DFT results

Crystal	Symmetry	Case	Method	Substitution energy [eV]
Al2ScInN4	R3m	Hg-on-In substitution, 1/4 substitution	PET-MAD-S 1.6 (machine-learned potential)	3.55